SnAg₂STeSe (space group Cc) by AM05 => energy of mixing from Ag2SnSSe2 and Ag2SnSTe2 in the Cmc21 structure 1.598 meV/atom